An O atom (bonded to 3 In and 1 Ga; 3.16 Å from the defect) at interstitial H (charge -1; as a hydroxyl; nearest metals Ga at 2.4 Å, Zn at 2.7 Å, In at 2.7 Å, Ga at 2.9 Å and Ga at 3.0 Å) in amorphous InGaZnO4 was studied in HSE06 on r²SCAN geometries (remark: such values missed their lab check; a learned potential made the glass; metals trap two of the electrons, and in HSE06 such forms are almost never as stable as charge +1; includes a lasting rearrangement of the glass), where its C_Q(¹⁷O) equals 1.80 MHz.